chalcostibite CuSbS2, neutral vacant S site, site 4c at 0.38 0.25 0.6, S-rich / r²SCAN+rVV10 / ΔEf without atomic relaxation: 2.59 eV / ΔM_tot: 0.0 μB
CsPb (I4_1/acd, no. 142), neutral vacant Pb site, Pb-rich / r²SCAN / ΔEf without atomic relaxation: 1.63 eV / ΔM_tot: 2 μB
AgMg2InSe4 (I-42m, no. 121), neutral vacant In site, In-rich / r²SCAN+rVV10 / ΔEf without atomic relaxation: 5.24 eV / ΔM_tot: 1 μB
SrPd2P2 (I4/mmm, no. 139), neutral vacant Sr site, Sr-rich / r²SCAN / ΔEf without atomic relaxation: 3.78 eV / ΔM_tot: 0.0 μB